optB86b-vdW predicts that ZnAl₂O₄ spinel in Fd3̄m, cubic (uniaxial strain ∥ [111]: -2.25%) has a ΔE vs. the undeformed cell of 5.375 meV/atom and an axial stress under uniaxial loading (tensile positive) of -7.645 GPa.